DFT results

* P21/c monoclinic phase of ZrO2 with Ce dopants occupying 6.25% of cation sites, Zr30Ce2O64 SQS supercell, one configuration, matched to the polar phase's (001) plane at +1% biaxial strain, own lowest-energy orientation: r2SCAN+rVV10 effective coordination number of Ce 6.7, mean bond length of Ce 2.261 Å, effective coordination number of Zr 6.8, mean bond length of Zr 2.153 Å, effective coordination number of O 3.4, mean bond length of O 2.158 Å
* HfO2 in the tetragonal P42/nmc phase with 6.25% cerium substitution on the cation sublattice, Hf30Ce2O64 SQS supercell, one configuration, matched to the polar phase's (111) plane at +2% biaxial strain, own lowest-energy orientation: r2SCAN+rVV10 (remark: the tetragonal cell is distorted, and is tetragonal only on average) effective coordination number of Ce 7.2, mean bond length of Ce 2.288 Å, effective coordination number of Hf 6.4, mean bond length of Hf 2.128 Å, effective coordination number of O 3.3, mean bond length of O 2.137 Å
* antipolar orthorhombic (Pbca) HfO2 with Ce on 12.5% of the cation sites, with the dopants filling adjacent cation planes in turn, normal to the polar phase's a axis, σ = 0, Hf28Ce4O64 supercell: r2SCAN+rVV10 effective coordination number of Ce 6.8, mean bond length of Ce 2.265 Å, effective coordination number of Hf 6.8, mean bond length of Hf 2.139 Å, effective coordination number of O 3.4, mean bond length of O 2.149 Å